First-principles data

1. tin(IV) fluoride in I4/mmm: HSE06@PBE calculated electronic band gap 5.4 eV
2. NiAs-type scandium monotelluride, uniaxially strained by +1.2% along [0001]: MACE-MPA-0 (machine-learned potential) volume 26 Å^3/atom